* InAlAsSb (space group Pmm2), +1.5% biaxial strain in the (100) plane: DFT (PBE) longest Sb bond length in the first coordination shell 2.831 Å, strain perpendicular to the (100) plane -0.934 %
* KSbSe₂ (space group P2/c), +3% uniaxial strain along [001]: DFT (PBE) longest Sb bond length in the first coordination shell 2.967 Å, average lateral strain -0.809 %
* ordered Sb₂S₁.₅Te₁.₅ (space group C2/m), at 1 GPa: PBE+D3(BJ) longest Sb bond length in the first coordination shell 3.044 Å, volumetric strain -2.548 %
* InSb (indium antimonide) (space group Immm), -1% biaxial strain in the (100) plane: DFT (PBEsol) longest Sb bond length in the first coordination shell 3.194 Å, strain perpendicular to the (100) plane 0.779 %
* InAl₂Sb₃ (space group P1): DFT (r2SCAN) longest Sb bond length in the first coordination shell 2.818 Å
* Al₅PAs₂Sb₂ (space group Cm), +2.4% uniaxial strain along [001]: DFT (PBE) longest Sb bond length in the first coordination shell 2.718 Å, average lateral strain -0.455 %
* Au₂PbPSb (space group Amm2), +3.6% uniaxial strain along [010]: DFT (PBEsol) longest Sb bond length in the first coordination shell 2.567 Å, average lateral strain -0.475 %
* In₃GaP₃Sb (space group Pmm2): DFT (PBEsol) longest Sb bond length in the first coordination shell 2.760 Å